Computed values

formula & symmetry & system & theory & remark & result \\
\hline
PbGe₇ & P-4m2, no. 115 & - & HSE06 hybrid DFT & - & enthalpy of formation 0.11 eV/atom \\
Mo₃WN₄ & P-6m2, no. 187 & - & DFT-LDA & doubtful: it includes the strain energy of another functional's geometry & enthalpy of formation -0.69 eV/atom \\
Hg₃MgS₂Se₂ & Cmm2, no. 35 & - & rSCAN & doubtful: it includes the strain energy of another functional's geometry & enthalpy of formation -0.55 eV/atom \\
HfZrTiSe₆ & P312, no. 149 & at 1.5 GPa & r²SCAN+D3(BJ) & - & relative change in volume ΔV/V0 -4.084 % \\